La2PtGe [Amm2] was studied in DFT-HSE06, where its bulk modulus B0 equals 73 GPa.
Sc₃SiN [P4/mbm] was studied in DFT-PBEsol, where its bulk modulus B0 equals 126 GPa.
Within DFT-PBEsol, SrCa2Mg6N6 [P-31m] is found to have a bulk modulus B0 of 105 GPa.
Within DFT-PBEsol, NiLiHf [I4mm] is found to have a bulk modulus B0 of 83 GPa.